Computed values

compound  space group  theory  near-Fermi-level density of states (DOS, window half-width ≈ 0.4 eV) [states/eV per atom]
Sc5Si2Te2  Cmce, #64  vdW-DF3-opt1  0.853